First-principles data

Q: What does ωB97M-V/SMD//B3LYP-D4 give for the fourth intermediate in the aqueous cleavage of the B-N bond of B(NH2)2-NHB(NH2)2 (a cluster model of boron nitride) by water (helped by H3PO4) (3 further explicit waters, etchant at 1 mol/L, associative path; at this point: adduct)?
A: The Wiberg bond index of the B–N bond to the leaving group is 0.66, the partial charge on the central B from IAO population analysis is 0.79 e, the intrinsic atomic orbital (IAO) charge of the departing nitrogen is -0.72 e and the WBI(B–O, new bond) is 0.88.